First-principles data

Within PBEsol0, the neutral Li vacancy (next to 4 Bi and 4 Li) in cubic Li3Bi (#225) (32-atom cell) (remark: doubtful) is found to have a total magnetic moment per cell of 0.249 Bohr magnetons and a largest local magnetic moment (spin contribution) of 0.037 Bohr magnetons. Within LAK, S at the P position in ordered AlP0.2As0.8 (#160) (1 in 4) (remark: doubtful: the moment doesn't fit the electron count, so bands are partly filled on this k-mesh) is found to have a total magnetic moment per cell of 0.588 Bohr magnetons and a largest local magnetic moment (spin contribution) of 0.032 Bohr magnetons. A neutral Co antisite on the Zn site in CoZnO3 (#148) (40-atom cell) was studied in PBE, where its total magnetic moment per cell equals 10.92 Bohr magnetons and its largest local magnetic moment (spin contribution) equals 2.594 Bohr magnetons. I at the S position (next to 1 Pt and 2 Zr) in a sheet of ZrPtS2Se2 (25% I) was studied in LAK, where its total magnetic moment per cell equals 1 Bohr magnetons and its largest local magnetic moment (spin contribution) equals 0.307 Bohr magnetons.